Q: What does HISS give for the (100) surface of Zr3TaN2 (Cmcm) (11.4 Å film) (remark: doubtful: it includes the strain energy of another functional's geometry)?
A: The surface energy σ is 2.51 J/m2.

Task: estimate the HSE03 result for the V$_3$PtN(100) surface (C2/m) (17.6 Å thick).
Answer: DOS within ~0.2 eV of E$_F$ 0.618 states/eV per atom

Q: What does PBEsol+DMFT give for Co$_5$Pt$_3$Pd$_2$ (P4/mmm)?
A: The largest paramagnetic-state d-shell local moment at long times is 1.841 μ_B and the maximum short-time (τ = 0) d-shell moment is 1.961 μ_B.

Q: What does WC give for the (010) surface of Fe3CoNi6 (P21/m) (6.0 Å film)?
A: The magnetic moment is 1.44 μB/atom.

Task: estimate the PET-OMat-S (machine-learned potential) result for a neutral V$_\text{Si}$ center in Y$_6$Si$_2$SbTe$_3$ (P$\bar{1}$) (36-atom simulation cell, with respect to the elemental phases).
Answer: formation enthalpy 2.32 eV

Task: estimate the PET-OMat-S (machine-learned potential) result for a neutral P vacancy (next to 1 Ga and 3 In) in In3GaP3As (Amm2) (32-atom cell, from the pure elements).
Answer: formation enthalpy 2.20 eV

Task: estimate the LAK result for silver zinc tin sulfide (I$\bar{4}$2m).
Answer: calculated largest spacing between adjacent energy levels near the Fermi level 1.010 eV and calculated occupied-unoccupied gap 1.010 eV

Task: estimate the r2SCAN meta-GGA result for Ru$_{12}$AlGa$_2$ (I4/m).
Answer: DOS within ~0.4 eV of E$_F$ 1.137 states/eV per atom and energy relative to the composition-weighted average of Ru$_4$Ga and Ru$_4$Al in their I4/m forms -1.381 meV per atom

Q: What does r2SCAN meta-GGA give for a neutral V$_\text{Al}$ center (site 1 of 4) in Ti$_3$Al$_7$ (P$\bar{1}$) (30-atom supercell)?
A: The DOS within ~0.4 eV of E$_F$ is 0.447 states/eV per atom.

Q: What does DFT (PBEsol) give for the LaIr(10$\bar{1}$0) surface (P6$_3$/mmc) (7.7 Å thick)?
A: The DOS within ~0.2 eV of E$_F$ is 0.463 states/eV per atom.

Task: estimate the HSE06 hybrid DFT result for the (10$\bar{1}$1) surface of geikielite (magnesium metatitanate) (R$\bar{3}$) (12.5 Å thick).
Answer: surface energy σ 1.39 J/m2

Q: What does MACE-MPA-0 (machine-learned potential) give for Ca$_4$ZnAl (P4/mmm)?
A: The elastic stiffness constant C$_{44}$ is 20.50 GPa, the Voigt-Reuss-Hill Poisson ratio ν$_{VRH}$ is 0.205, the speed of sound (longitudinal, polycrystalline) is 4.539 km/s, the S-wave velocity of the polycrystalline material is 2.764 km/s and the Debye temperature (elastic) is 290.5 K.

Q: What does DFT (PBEsol) give for RuFeIrSi (F$\bar{4}$3m)?
A: The enthalpy of formation is -0.35 eV/atom.

Task: estimate the LAK result for BaMgO2 (P3121).
Answer: cell volume per atom 17.3 Å^3/atom

Task: estimate the r2SCAN meta-GGA result for LaYAu$_4$ (P4/mmm).
Answer: DOS within ~0.2 eV of E$_F$ 0.447 states/eV per atom

Task: estimate the vdW-DF3-opt2 result for the SrAg$_2$GaSn(010) surface (Imm2) (4.5 Å thick) (remark: doubtful: it includes the strain energy of another functional's geometry).
Answer: surface energy σ 0.85 J/m2